Simulation summary

Within DFT-PBE, a 2D slab of Sn₂ReWS₈ (remark: doubtful) is found to have an energy of mixing from SnReS4 and SnWS4 as such sheets of -2.198 meV/atom.